Simulation summary

Crystal  Symmetry  System  Method  Remark  Result
amorphous InGaZnO₄ generated with a cooling rate of 270 K/ps  -  O atom (neighbours Zn at 1.92 Å (which has 3 O), Zn at 1.93 Å (4 O), Zn at 1.94 Å (5 O), Zn at 2.19 Å (5 O); 3.39 Å from the defect) at an O vacancy (charge +1; the missing O was bonded to 1 In, 1 Ga and 2 Zn; nearest metals Ga at 1.6 Å, Zn at 2.1 Å, In at 2.3 Å, Zn at 2.7 Å and Ga at 3.4 Å)  r2SCAN  a learned potential made the glass; the structure isn't a minimum in HSE06; this form is never the stable one in HSE06  net s spin on the atom (in its PAW sphere) 0.003 electrons; net p spin on the atom (in its PAW sphere) 0.051 electrons
gas-phase reaction RuF4 → RuF3 + F  -  -  CCSD(T)//PBE0-D3(BJ)  not checked against measurements  reaction enthalpy at 298 K 338.4 kJ/mol
cubic nickel monoaluminide  Pm3̄m  vacancy-mediated migration of Ge, on the Ni sublattice, in a pair with one Ni vacancy  r2SCAN  not checked against measurements; an upper bound; activation energies built on it missed their lab check  migration barrier (in all three dimensions) 2.70 eV; top of the highest hop in which the guest moves (above the lowest guest-vacancy pair) 1.94 eV
aqueous [Zr(H2PO2)(OH)3(H2O)2]  -  distorted octahedral, singlet, ligand bound by 1 O; ligand, in any protonation state: hypophosphite  B3LYP-D4/C-PCM with no outer waters  -  highest harmonic wavenumber 3841 cm-1
vapor-phase elimination of atomic O from SiOF₂ to give SiF₂  -  -  PBE0-D3(BJ)//ωB97X-D3(BJ)  not checked against measurements  bond dissociation energy at 0 K 5.11 eV
formation of rearranged O₂CH⁺ from Mn(O₂CH) by electron impact in the gas phase (other products: Mn + 2e⁻)  -  -  r2SCAN-D4//ωB97X-D3(BJ)  not checked against measurements  thermochemical threshold energy at 0 K 11.83 eV
cuprite cuprous oxide  -  Mg replacing Cu (Mg(Cu)), charge +1, atom: Cu with 2 O at 2.03 to 2.04 Å and 4 Cu at 2.32 to 2.62 Å, 2.8 Å from the defect  PBEsol ΔSCF on r2SCAN geometries  such values missed their lab check, which had only other elements  core-level Cu 2p binding-energy shift (relative to the perfect crystal) 0.42 eV
monoclinic ordered Hf₀.₅Zr₀.₅O₂  Pc  interstitial H atom (Hᵢ), polar orthorhombic phase, Hf and Zr in alternate (001) planes, charge +1, C1 symmetry, local vibrational mode: the 3rd highest of 3, a bend or wag of H across its bond to O  r2SCAN  may lie within the host's longitudinal optical band  isotope shift of the harmonic wavenumber (¹⁸O in place of ¹⁶O at an O 0.97 Å from the defect's H) -2.2 cm-1
gas-phase addition Ta((CH3)3CN)(N(CH3)2)3 + SiH4 → TaH(SiH3NC(CH3)3)(N(CH3)2)3  -  -  r2SCAN-D4//ωB97X-D3(BJ)  not checked against measurements  reaction enthalpy at 298 K -18.7 kJ/mol
amorphous In2O3  -  O atom (bonded to 3 In; 3.10 Å from the defect) at an O vacancy (charge 0; the missing O was bonded to 4 In; nearest metals In at 2.0 Å, In at 2.0 Å, In at 2.4 Å, In at 2.7 Å and In at 4.0 Å)  r2SCAN  not checked against measurements; a learned potential made the glass; it may ionize in a larger cell; with the core hole its sign may differ  initial-state O 1s binding-energy shift (relative to its element's mean in the defect-free film) -0.33 eV; initial-state O 1s binding-energy shift (relative to the same atom without the defect) 0.24 eV
α-cristobalite SiO2(101) with 4.9 single silanols per nm²  -  reaction O-AlMe(OiPr)* + H → O-Al(OiPr)(CH2)* + H2 (hydrogen abstraction by a radical; following O-H* + AlMe2(OiPr) → O-AlMe(OiPr)* + CH4; the grafted Al is bonded to one O and one OH of the surface), 1.63 nm² cell  r2SCAN+rVV10  not checked against measurements  activation barrier (from the adsorbed state) 0.17 eV; transition-state energy (relative to the separated reactants) 0.07 eV; reverse barrier (from the adsorbed products) 0.37 eV; overall barrier (largest rise from any state to a later one, desorption included) 0.17 eV
bare (100) face of W  -  one impact of a neutral 8 eV He atom, incidence along the surface normal, impact parameter 1.18 Å with respect to first-layer W and 1.37 Å with respect to W at 1.5 Å depth, surface temperature 0 K, depth counted downward from the top host atom  r2SCAN molecular dynamics  one trajectory, not a mean  distance from the projectile to its nearest atom (at 23.8 fs) 1.44 Å; distance from the projectile to its nearest atom (at 25.9 fs) 1.38 Å; distance from the projectile to its nearest atom (at 37.1 fs) 1.77 Å; distance from the projectile to its nearest atom (at 45.8 fs) 2.13 Å; distance from the projectile to its nearest atom (at 53.2 fs) 2.87 Å; distance from the projectile to its nearest atom (at 60.3 fs) 3.91 Å
threefold-coordinated Si atom with one dangling bond and three Si neighbours, near the interface between Al₂O₃ and Si(001)  -  0.9 Å into the Si from interface 1, the upper (001) face of Si against Al2O3, total charge +1, reaction: Si-H + H on an anion → bare Si + H2  r2SCAN  one path at one site in one model; the same calculation in HSE06 missed its lab check  forward barrier 1.81 eV
cubic purple plague  Fm3̄m  interstitial O atom (Oᵢ)  RPBE + defect scattering theory  not checked against measurements; spin-orbit coupling would change it  residual resistivity in the dilute limit 11.5 μΩ cm per at.%
non-polar orthorhombic HfO₂ (space group Pbcn) co-doped with 12.5 cat.% Lu and 12.5 cat.% Nb  -  fully relaxed Hf₂₄Lu₄Nb₄O₆₄ supercell, one special quasi-random structure  HSE06 on r2SCAN+rVV10 geometries  not checked against measurements  energy relative to the polar Pca21 phase -20.7 meV per formula unit
gas-phase electron-impact dissociative ionization e + MnH(CO) → MnH⁺ + CO + 2e  -  -  PBE0-D3(BJ)//ωB97X-D3(BJ)  not checked against measurements  thermochemical threshold energy at 0 K 7.90 eV
thermal ALD of Al3Sc on Al/Sc-terminated Al3Sc(111) from ScCl3, then Al(CH3)2Cl, then H2  -  doses: 10 Pa for 2 s then 100 Pa for 10 s then 100 Pa for 10 s, with 5 s purges  a mean-field microkinetic model on rev-vdW-DF2 (worse than guessing on published processes)  this model missed its lab check; saturation is unsure, as dense layers rebuild the surface; no growth of Al3Sc, with solid C favoured; that may be false, as this functional puts deposition too far uphill; growth may be false, as a reactant would probably just condense  net Al growth per cycle (100 °C) 0.00 atoms/nm²; net Sc growth per cycle (100 °C) 0.00 atoms/nm²; net Al growth per cycle (300 °C) 0.0061 atoms/nm²; net Sc growth per cycle (300 °C) 0.00 atoms/nm²
outward diffusion of N at the Si-terminated hexagonal MoSi2(10-11) surface  -  nitrogen at 1.4 atoms/nm², resurfacing from the most favorable site at most 2.15 Å deep to the most favorable surface site  r2SCAN+rVV10 on rescaled rev-vdW-DF2 geometries  not checked against measurements  overall barrier (without zero-point energy) 0.16 eV
I in place of one N atom 4.8 Å below the N-terminated ε-TaN(10-11) surface  -  -  rev-vdW-DF2  -  height of I above the clean surface's top atoms -4.77 Å; displacement of I from the lattice site 0.27 Å; distance from I to the nearest Ta 2.41 Å; distance from I to the nearest N 2.78 Å; Bader charge of I -0.58 e; largest displacement of a host atom 0.59 Å
amorphous Si₃N₄ with 4.3 NH₂ and 4.3 NH per 100 Å² of surface  -  H2 adsorbed on a full inhibitor layer of benzenethiol (bound by PhSH + NH2* → C6H5S* + NH3; 3.4 per nm²), 1.16 nm² supercell  transition-state theory on HSE06-D3(BJ)//r2SCAN+rVV10  r2SCAN+rVV10 missed its lab check on layers' densities and losses; one patch of a glass that a learned potential made; the slab has a lower form  log10 of the rate constant of molecular desorption in s⁻¹ (150 °C) 12.8; log10 of the rate constant of molecular desorption in s⁻¹ (250 °C) 12.8; log10 of the rate constant of molecular desorption in s⁻¹ (350 °C) 12.7; log10 of the rate constant of molecular desorption in s⁻¹ (450 °C) 12.7
gas-phase reaction Ag(acac) → Ag + acac  -  acac: acetylacetonato  PBE0-D3(BJ)  -  Ag-O distance to the leaving ligand in the reactant 2.173 Å; total Wiberg-Mayer bond order to the leaving ligand 0.49; Bader charge on the leaving ligand in the reactant -0.70 e; electronic dissociation energy to unrelaxed fragments 285 kJ/mol
TS for inward diffusion of O at Al-terminated Al₃Ti(110)  -  O coverage 10.0 nm⁻² (7 per cell), least strongly bound atom between its lowest-energy surface and subsurface (depth ≤ 2.15 Å) sites, others stay on the surface  rev-vdW-DF2  the layer reconstructs the surface, and other reconstructions may be lower  largest displacement of a host atom (in the cell, from all its O atoms together) 0.89 Å; strain energy of the host lattice (in the cell, from all its O atoms together) 1.48 eV
SiH2(NMe2)2 adsorbed on bare Rh(111)  -  coverage 1.01 per nm², reacted: split into SiC4H12N2 (on Rh) and 2 × H (on Rh), 2 Si-H bonds opened  r2SCAN+rVV10  this method missed its lab check; other products may be lower  reactive adsorption energy from the gas (negative if exothermic) -4.43 eV
m-zirconia  -  As replacing Zr (As(Zr)), charge -2, spin 1/2, about C1 symmetry, nucleus: O with 3 Zr at 2.05 to 2.16 Å, 2.91 Å from the atom with the most spin  r2SCAN on HSE06 geometries  this charge is never the stable one; in a test radical the isotropic part was over 25% off the all-electron value  isotropic ¹⁷O hyperfine coupling a -11.7 MHz; axial ¹⁷O hyperfine coupling b (A∥ = a + 2b) -1.11 MHz